HSE06 on r2SCAN geometries run on amorphous multicomponent oxide with In, Ga and Zn cations in a mole ratio of 2:1:2, In atom (bonded to 6 O; 3.03 Å from the defect) at interstitial H (charge -1; as a hydroxyl; nearest metals Zn at 2.6 Å, In at 2.6 Å, In at 2.9 Å, In at 2.9 Å and In at 3.0 Å) (remark: such values missed their lab check, which had only other elements; a learned potential made the glass; it may ionize in a larger cell; metals trap two of the electrons, and in HSE06 such forms are almost never as stable as charge +1) finished: quadrupole coupling C_Q of ¹¹⁵In = 218 MHz
DD-r2SCAN run on monoclinic HfO₂, W–H defect pair (W_Hf–Hᵢ), total magnetic moment 1 μB for q = +2 and 2 μB for q = +1, metastable configuration at q = +1 (remark: the pair isn't bound at some charges) finished: transition level above valence band (+2/+1) = 3.58 eV, transition level below conduction band (+2/+1) = 3.00 eV
RPBE on rescaled r2SCAN geometries run on Mo in Im3̄m, no. 229, defect pair of interstitial hydrogen and off-center fluorine substituting for molybdenum, 108-site supercell, F–H distance 2.37 Å, no shared host neighbors, F coordinated by 5 Mo and H by 3 Mo (remark: not checked against measurements; may include binding to the vacancy beside F; the interaction reaches far, so further shells and periodic images may matter) finished: binding energy (positive if they attract) = 0.904 eV
HISS run on Si dangling bond (three Si back-bonds) near the interface of SiO₂ on Si₀.₇₅Ge₀.₂₅(001) coherently strained to Si, 0.8 Å into the Si0.75Ge0.25 from interface 2, total charge +1, reaction: Si-F → bare Si + F in a nearby bond (remark: one path at one site in one model; the products have a lower arrangement; not checked against measurements) finished: energy of the final state relative to the neutral passivated site alone and a hole at the valence edge of Si0.75Ge0.25 = 1.71 eV
DFT-HSE06 run on threefold-coordinated Si with two O and one Ge neighbours near the SiO₂/Ge(001) interface, 1.1 Å into the amorphous SiO2 from interface 2, total charge +1, reaction: Si-H → bare Si + H in a nearby bond (remark: one path at one site in one model; this method missed its lab check) finished: energy of the final state relative to the neutral passivated site alone and a hole at the valence edge of Ge = 2.25 eV
HSE06 + one-dimensional multiphonon theory run on Si2N2O in Cmc21, vanadium (V, which isn't a vacancy) on Si's site, net spin 2 μB at charge -1 and 3 μB at charge -2 (remark: such values missed their lab check badly, and real capture can be far faster) finished: direct multiphonon capture cross-section at 300 K (electron capture at charge -1) = 3.3e-21 cm², direct multiphonon capture cross-section at 150 K (electron capture at charge -1) = 1e-22 cm², direct multiphonon capture cross-section at 450 K (electron capture at charge -1) = 1.9e-20 cm², direct multiphonon capture coefficient at 300 K (electron capture at charge -1) = 5.7e-14 cm³/s, activation energy of the capture cross-section near 300 K (electron capture at charge -1) = 0.12 eV
DFT-PBEsol run on polar o-phase ZrO₂ (Pca21, No. 29) with Se at an anion-site fraction of 3.12%, stress-free Zr₃₂O₆₂Se₂ supercell, lowest-barrier unconstrained polarization reversal pathway found in 32 f.u. (remark: not checked against measurements) finished: switching barrier = 20.7 meV per formula unit
PBEsol + harmonic transition-state theory on rescaled r2SCAN geometries and vibrations run on MoSi₂ in I4/mmm, no. 139, Hᵢ migration, in the (001) plane, along the overall fastest direction, excluding tunneling (remark: not checked against measurements) finished: log10 of the diffusivity in m²/s (100 °C) = -12.1, log10 of the diffusivity in m²/s (400 °C) = -9.4, log10 of the diffusivity in m²/s (800 °C) = -8.1, activation energy of diffusion (Arrhenius slope at 400 °C) = 0.45 eV, log10 of the diffusion prefactor D0 in m²/s (400 °C) = -6.0
r2SCAN on HSE06 geometries run on B4 ZnO, S–vacancy defect pair (S_O–V_Zn), charge +1, spin 1/2, about C1 symmetry, nucleus: S with 1 O at 1.63 Å and 2 Zn at 2.42 to 2.69 Å, part of the defect and with the most spin finished: quadrupole coupling eQVzz/h of ³³S = 42.7 MHz, net spin on the atom (in its Voronoi cell) = 0.433 electrons
PBE0-D3(BJ)/SMD//B3LYP-D4 run on H₃O⁺-assisted hydrolysis of Sc(OH)F(H₂O)–OSc(OH)₂(H₂O) (a cluster mimicking Sc₂O₃) at the Sc–O bond in water, 3 additional explicit water molecules, 1 M etchant, hydrolysis (remark: this method missed its lab check; the metal has fewer neighbors than in many solids, so may react far more easily than its film; the metal may hold too few waters; ωB97M-V's barriers on metals are below measured ones; forms with a further bridge, which can be much lower, were left out) finished: Gibbs energy barrier at 25 °C (largest rise from the reactants or any minimum reached first) = 38.5 kJ/mol, log10 of the Eyring rate per bond in s⁻¹ (25 °C, 1 mol/L of etchant) = 6.0
ωB97M-V/C-PCM//B3LYP-D4 run on cleavage of the Si-N bond of SiF₃-N(SiH₃)₂, a silicon nitride model cluster, by H₂O with acetic acid assistance in water, 3 extra explicit H2O, [etchant] = 1 M, associative pathway (remark: this method missed its lab check; the change with temperature is unreliable; ωB97M-V's Si-N barriers are far below those from measured etch rates) finished: log10 of the Eyring rate per bond in s⁻¹ (80 °C, 1 mol/L of etchant) = 4.7
ωB97M-V/SMD//B3LYP-D4 run on solution reaction H₂O₂ + Ti(NH₂)₃(NHTi(NH₂)₃) → Ti(NH₂)₄ + Ti(NH₂)₃(OOH) (solvent: water), 1 M undissociated species in pure water, implicit solvent only (remark: checked against only a few measurements) finished: Gibbs energy of reaction at 25 °C = -51.8 kJ/mol, electronic energy of reaction = -39.1 kJ/mol